DFT results

Sn₄S₅Se₃ [Cm, no. 8], -1.5% uniaxial strain along [010]; PBE+D3(BJ); average volume per atom 23.5 Å3/atom
Li2SbNbO6 [R-3], +1.5% uniaxial strain along [0001]; PBE; lowest q = 0 optical phonon frequency ν_opt (minus sign if imaginary) 157.7 cm-1